Calculated properties

Within r2SCAN with a full core hole, an O atom (neighbours Zn at 1.99 Å (which has 4 O), In at 2.03 Å (5 O), In at 2.08 Å (5 O)) in reduced-density amorphous InGaZnO₄ (ρ = 4.75 g cm⁻³) (defect-free, quenched sample 7, 1 eV broadening, energy scale calibrated to ZnO's measured peak) (remark: not checked against measurements; a learned potential made the glass) is found to have a σ_peak (O K-edge absorption, 1st of 4 peaks) of 0.88 Mb, an O K-edge absorption cross section at the 2nd of 4 peaks of 0.84 Mb, an O K-edge NEXAFS cross section at the 3rd of 4 maxima of 0.57 Mb and an O K-edge XAS peak cross-section (peak 4 of 4) of 0.37 Mb.

Within r2SCAN with half a core hole, the mean spectrum of 64 random O atoms in a-Ga-Zn-O (cation ratio Ga:Zn = 1:1) (defect-free, 1 eV broadening, energy scale calibrated to ZnO's measured peak) (remark: not checked against measurements; a learned potential made the glass) is found to have an oxygen K-shell absorption cross-section σ at the spectrum's only peak of 1.08 Mb.

An O atom (neighbours Ga at 1.84 Å (which has 5 O), Ga at 1.89 Å (5 O), Ga at 2.01 Å (6 O)) in amorphous indium gallium zinc oxide with an atomic ratio of In:Ga:Zn = 1:4:1 (defect-free, quenched sample 3, 1 eV broadening, energy scale calibrated to ZnO's measured peak) was studied in r2SCAN with half a core hole (remark: not checked against measurements; a learned potential made the glass), where its σ_peak (O K-edge absorption, 1st of 3 peaks) equals 1.00 Mb, its O K-edge absorption cross section at the 2nd of 3 peaks equals 1.03 Mb and its O K-edge NEXAFS cross section at the 3rd of 3 maxima equals 1.09 Mb.

Within r2SCAN with half a core hole, an O atom (neighbours Ga at 1.91 Å (which has 5 O), In at 2.12 Å (6 O), In at 2.22 Å (6 O), In at 2.45 Å (6 O)) in amorphous In-Ga-Zn oxide (In:Ga:Zn = 3:2:1) (defect-free, quenched sample 7, 1 eV broadening, energy scale calibrated to ZnO's measured peak) (remark: not checked against measurements; a learned potential made the glass) is found to have a σ_peak (O K-edge absorption, 1st of 4 peaks) of 0.88 Mb, an O K-edge absorption cross section at the 2nd of 4 peaks of 0.82 Mb, an O K-edge NEXAFS cross section at the 3rd of 4 maxima of 0.75 Mb and an O K-edge XAS peak cross-section (peak 4 of 4) of 0.83 Mb.

An O atom (neighbours Ga at 1.86 Å (which has 4 O), Ga at 1.93 Å (5 O), In at 2.06 Å (5 O); 3.76 Å from the defect) at an O vacancy (charge 0; the missing O was bonded to 3 Ga; nearest metals Ga at 1.5 Å, Ga at 1.6 Å, Ga at 2.3 Å, In at 3.5 Å and Ga at 3.7 Å) in amorphous In-Ga oxide (In:Ga = 1:5) (1 eV broadening, energy scale calibrated to ZnO's measured peak) was studied in r2SCAN with a full core hole (remark: not checked against measurements; a learned potential made the glass), where its σ_peak (O K-edge absorption, 1st of 2 peaks) equals 1.28 Mb and its O K-edge absorption cross section at the 2nd of 2 peaks equals 0.53 Mb.

An O atom (neighbours Ga at 1.87 Å (which has 5 O), Zn at 1.90 Å (3 O), Ga at 1.92 Å (6 O)) in a-Ga-Zn-O (cation ratio Ga:Zn = 5:1) (defect-free, quenched sample 4, 1 eV broadening, energy scale calibrated to ZnO's measured peak) was studied in r2SCAN with half a core hole (remark: not checked against measurements; a learned potential made the glass), where its σ_peak (O K-edge absorption, 1st of 3 peaks) equals 1.07 Mb, its O K-edge absorption cross section at the 2nd of 3 peaks equals 0.97 Mb and its O K-edge NEXAFS cross section at the 3rd of 3 maxima equals 0.45 Mb.

Within r2SCAN with a full core hole, an O atom (neighbours Ga at 1.87 Å (which has 4 O), Ga at 1.94 Å (5 O), In at 2.29 Å (6 O)) in amorphous indium gallium zinc oxide with an atomic ratio of In:Ga:Zn = 2:3:1 (defect-free, quenched sample 5, 1 eV broadening, energy scale calibrated to ZnO's measured peak) (remark: not checked against measurements; a learned potential made the glass) is found to have a σ_peak (O K-edge absorption, 1st of 4 peaks) of 1.26 Mb, an O K-edge absorption cross section at the 2nd of 4 peaks of 0.74 Mb, an O K-edge NEXAFS cross section at the 3rd of 4 maxima of 0.71 Mb and an O K-edge XAS peak cross-section (peak 4 of 4) of 0.39 Mb.

An O atom (neighbours Zn at 1.98 Å (which has 4 O), Zn at 2.05 Å (4 O), Zn at 2.09 Å (5 O), In at 2.33 Å (5 O)) in a-In-Zn-O (cation ratio In:Zn = 1:2) (defect-free, quenched sample 5, 1 eV broadening, energy scale calibrated to ZnO's measured peak) was studied in r2SCAN with a full core hole (remark: not checked against measurements; a learned potential made the glass), where its σ_peak (O K-edge absorption, 1st of 2 peaks) equals 1.00 Mb and its O K-edge absorption cross section at the 2nd of 2 peaks equals 0.96 Mb.

Within LAK with a full core hole on r2SCAN geometries, an O atom (of a hydroxyl; neighbours Ga at 1.91 Å (which has 4 O), Ga at 1.95 Å (5 O); H at 1.016 Å; 1.02 Å from the defect) at interstitial H (charge +1; as a hydroxyl; nearest metals Ga at 2.3 Å, Ga at 2.5 Å, In at 2.7 Å, In at 3.1 Å and In at 3.3 Å) in amorphous In-Ga oxide (In:Ga = 2:1) (1 eV broadening, energy scale calibrated to ZnO's measured peak) (remark: not checked against measurements; a learned potential made the glass; includes a lasting rearrangement of the glass) is found to have a σ_peak (O K-edge absorption, 1st of 2 peaks) of 0.74 Mb and an O K-edge absorption cross section at the 2nd of 2 peaks of 1.45 Mb.

An O atom (neighbours Zn at 1.96 Å (which has 4 O), Zn at 2.00 Å (5 O), In at 2.16 Å (6 O), In at 2.18 Å (6 O)) in a-In-Zn-O (cation ratio In:Zn = 1:5) (defect-free, quenched sample 1, 1 eV broadening, energy scale calibrated to ZnO's measured peak) was studied in LAK with a full core hole on r2SCAN geometries (remark: not checked against measurements; a learned potential made the glass), where its σ_peak (O K-edge absorption, 1st of 2 peaks) equals 0.78 Mb and its O K-edge absorption cross section at the 2nd of 2 peaks equals 0.87 Mb.

An O atom (neighbours Ga at 1.84 Å (which has 4 O), Zn at 1.98 Å (4 O), Zn at 2.00 Å (4 O)) in a-Ga-Zn-O (cation ratio Ga:Zn = 1:5) (defect-free, quenched sample 7, 1 eV broadening, energy scale calibrated to ZnO's measured peak) was studied in LAK with a full core hole on r2SCAN geometries (remark: not checked against measurements; a learned potential made the glass), where its σ_peak (O K-edge absorption, 1st of 2 peaks) equals 1.09 Mb and its O K-edge absorption cross section at the 2nd of 2 peaks equals 0.44 Mb.

An O atom (neighbours In at 2.07 Å (which has 5 O), In at 2.13 Å (5 O), In at 2.15 Å (6 O)) in a-In-Zn-O (cation ratio In:Zn = 2:1) (defect-free, quenched sample 3, 1 eV broadening, energy scale calibrated to ZnO's measured peak) was studied in LAK with a full core hole on r2SCAN geometries (remark: not checked against measurements; a learned potential made the glass), where its σ_peak (O K-edge absorption, 1st of 3 peaks) equals 1.18 Mb, its O K-edge absorption cross section at the 2nd of 3 peaks equals 0.81 Mb and its O K-edge NEXAFS cross section at the 3rd of 3 maxima equals 0.48 Mb.

An O atom (neighbours Ga at 1.88 Å (which has 5 O), In at 2.19 Å (6 O), In at 2.22 Å (6 O), In at 2.29 Å (6 O)) in amorphous indium gallium zinc oxide with an atomic ratio of In:Ga:Zn = 2:1:3 (defect-free, quenched sample 5, 1 eV broadening, energy scale calibrated to ZnO's measured peak) was studied in LAK with a full core hole on r2SCAN geometries (remark: not checked against measurements; a learned potential made the glass), where its σ_peak (O K-edge absorption, 1st of 2 peaks) equals 1.13 Mb and its O K-edge absorption cross section at the 2nd of 2 peaks equals 0.84 Mb.

Within r2SCAN with half a core hole, an O atom (neighbours Ga at 1.84 Å (which has 4 O), Ga at 2.08 Å (5 O), Ga at 2.18 Å (5 O), In at 2.23 Å (6 O)) in a-In-Ga-O (cation ratio In:Ga = 1:1) (defect-free, quenched sample 8, 1 eV broadening, energy scale calibrated to ZnO's measured peak) (remark: not checked against measurements; a learned potential made the glass) is found to have a σ_peak (O K-edge absorption, 1st of 3 peaks) of 1.11 Mb, an O K-edge absorption cross section at the 2nd of 3 peaks of 0.91 Mb and an O K-edge NEXAFS cross section at the 3rd of 3 maxima of 1.24 Mb.

An O atom (neighbours Ga at 1.86 Å (which has 4 O), Ga at 1.87 Å (4 O), Ga at 1.92 Å (4 O); 2.36 Å from the defect) at an O vacancy (charge 0; the missing O was bonded to 3 Ga; nearest metals Ga at 1.6 Å, Ga at 1.8 Å, Ga at 2.1 Å, Ga at 3.1 Å and Ga at 3.3 Å) in amorphous Ga2O3 (1 eV broadening, energy scale calibrated to ZnO's measured peak) was studied in r2SCAN with half a core hole (remark: not checked against measurements; a learned potential made the glass), where its σ_peak (O K-edge absorption, 1st of 6 peaks) equals 0.84 Mb, its O K-edge absorption cross section at the 2nd of 6 peaks equals 0.75 Mb, its O K-edge NEXAFS cross section at the 3rd of 6 maxima equals 1.07 Mb, its O K-edge XAS peak cross-section (peak 4 of 6) equals 0.90 Mb, its O K-edge XAS peak cross-section (peak 5 of 6) equals 0.66 Mb and its O K-edge XAS peak cross-section (peak 6 of 6) equals 0.65 Mb.

An O atom (neighbours Zn at 1.92 Å (which has 4 O), Zn at 1.94 Å (5 O), Zn at 1.97 Å (5 O), Zn at 2.01 Å (5 O)) in amorphous indium gallium zinc oxide with an atomic ratio of In:Ga:Zn = 1:3:6 (defect-free, quenched sample 5, 1 eV broadening, energy scale calibrated to ZnO's measured peak) was studied in r2SCAN with half a core hole (remark: not checked against measurements; a learned potential made the glass), where its σ_peak (O K-edge absorption, 1st of 2 peaks) equals 1.03 Mb and its O K-edge absorption cross section at the 2nd of 2 peaks equals 0.75 Mb.

An O atom (neighbours Zn at 1.86 Å (which has 4 O), Zn at 1.89 Å (4 O), In at 2.10 Å (6 O)) in amorphous In-Ga-Zn oxide (In:Ga:Zn = 2:1:2) (defect-free, quenched sample 6, 1 eV broadening, energy scale calibrated to ZnO's measured peak) was studied in r2SCAN with half a core hole (remark: not checked against measurements; a learned potential made the glass), where its σ_peak (O K-edge absorption, 1st of 3 peaks) equals 0.88 Mb, its O K-edge absorption cross section at the 2nd of 3 peaks equals 0.86 Mb and its O K-edge NEXAFS cross section at the 3rd of 3 maxima equals 0.54 Mb.

An O atom (of a hydroxyl; neighbours In at 2.08 Å (which has 6 O), In at 2.13 Å (6 O), Zn at 2.15 Å (5 O); H at 1.005 Å; 1.01 Å from the defect) at interstitial H (charge +1; as a hydroxyl; nearest metals In at 2.5 Å, Ga at 2.5 Å, In at 2.6 Å, In at 2.7 Å and Zn at 2.8 Å) in amorphous indium gallium zinc oxide with an atomic ratio of In:Ga:Zn = 3:1:2 (1 eV broadening, energy scale calibrated to ZnO's measured peak) was studied in r2SCAN with a full core hole (remark: not checked against measurements; a learned potential made the glass), where its σ_peak (O K-edge absorption, 1st of 3 peaks) equals 0.62 Mb, its O K-edge absorption cross section at the 2nd of 3 peaks equals 1.52 Mb and its O K-edge NEXAFS cross section at the 3rd of 3 maxima equals 0.84 Mb.

Within LAK with a full core hole on r2SCAN geometries, an O atom (neighbours In at 2.11 Å (which has 5 O), In at 2.15 Å (5 O), In at 2.19 Å (6 O)) in non-crystalline In₂O₃ (defect-free, quenched sample 7, 1 eV broadening, energy scale calibrated to ZnO's measured peak) (remark: not checked against measurements; a learned potential made the glass) is found to have a σ_peak (O K-edge absorption, 1st of 2 peaks) of 1.01 Mb and an O K-edge absorption cross section at the 2nd of 2 peaks of 0.72 Mb.

Within r2SCAN with a full core hole, an O atom (neighbours Ga at 1.85 Å (which has 5 O), Ga at 1.94 Å (5 O), In at 2.14 Å (6 O)) in a-In-Ga-O (cation ratio In:Ga = 1:2) (defect-free, quenched sample 3, 1 eV broadening, energy scale calibrated to ZnO's measured peak) (remark: not checked against measurements; a learned potential made the glass) is found to have a σ_peak (O K-edge absorption, 1st of 3 peaks) of 1.13 Mb, an O K-edge absorption cross section at the 2nd of 3 peaks of 0.76 Mb and an O K-edge NEXAFS cross section at the 3rd of 3 maxima of 0.53 Mb.

Within r2SCAN with half a core hole, the mean spectrum of 8 random O atoms in amorphous In-Ga-Zn oxide (In:Ga:Zn = 2:2:1) (defect-free, quenched sample 6, 1 eV broadening, energy scale calibrated to ZnO's measured peak) (remark: not checked against measurements; a learned potential made the glass) is found to have a σ_peak (O K-edge absorption, 1st of 2 peaks) of 0.88 Mb and an O K-edge absorption cross section at the 2nd of 2 peaks of 0.91 Mb.

An O atom (of a hydroxyl; neighbours Zn at 2.08 Å (which has 4 O), In at 2.17 Å (6 O), Zn at 2.21 Å (6 O); H at 0.972 Å; 0.97 Å from the defect) at interstitial H (charge +1; as a hydroxyl; nearest metals Zn at 2.5 Å, In at 2.6 Å, Zn at 2.7 Å, Ga at 2.9 Å and Zn at 2.9 Å) in amorphous indium gallium zinc oxide with an atomic ratio of In:Ga:Zn = 2:1:1 (1 eV broadening, energy scale calibrated to ZnO's measured peak) was studied in r2SCAN with half a core hole (remark: not checked against measurements; a learned potential made the glass; includes a lasting rearrangement of the glass), where its oxygen K-shell absorption cross-section σ at the spectrum's only peak equals 1.48 Mb.

An O atom (neighbours In at 2.05 Å (which has 5 O), In at 2.06 Å (5 O), In at 2.13 Å (6 O)) in amorphous In-Zn oxide (In:Zn = 5:1) (defect-free, quenched sample 3, 1 eV broadening, energy scale calibrated to ZnO's measured peak) was studied in r2SCAN with half a core hole (remark: not checked against measurements; a learned potential made the glass), where its σ_peak (O K-edge absorption, 1st of 3 peaks) equals 1.01 Mb, its O K-edge absorption cross section at the 2nd of 3 peaks equals 0.83 Mb and its O K-edge NEXAFS cross section at the 3rd of 3 maxima equals 0.67 Mb.

Within r2SCAN with a full core hole, an O atom (of a hydroxyl; neighbours Ga at 1.92 Å (which has 4 O), Ga at 1.94 Å (5 O); H at 0.990 Å; 0.99 Å from the defect) at interstitial H (charge +1; as a hydroxyl; nearest metals Ga at 2.4 Å, Ga at 2.4 Å, Ga at 2.6 Å, Ga at 2.9 Å and Ga at 2.9 Å) in a-Ga-Zn-O (cation ratio Ga:Zn = 2:1) (1 eV broadening, energy scale calibrated to ZnO's measured peak) (remark: not checked against measurements; a learned potential made the glass; includes a lasting rearrangement of the glass) is found to have a σ_peak (O K-edge absorption, 1st of 2 peaks) of 1.01 Mb and an O K-edge absorption cross section at the 2nd of 2 peaks of 1.54 Mb.